Calculated properties

transition-state theory on HSE06-D3(BJ)//r²SCAN+rVV10 predicts that the reaction C5H15N2Si* + H* → CH4 + C4H12N2Si* at a full inhibitor layer of tris(dimethylamino)(methyl)silane (bound by SiMe(NMe2)3 + H* → SiC5H15N2* + C2H7N; 1.8 per nm²) on amorphous Al2O3 with 7.2 OH/nm² (surface cell area 1.11 nm²) (remark: r2SCAN+rVV10 missed its lab check on layers' densities and losses; one patch of a glass that a learned potential made; the slab has a lower form; with estimated vibrations) has a log10 k_fwd (k_fwd in s⁻¹) at 250 °C of -1.9.